DFT results

Cd3STe2 (space group Imm2); r2SCAN; theoretical direct band gap: 0.988 eV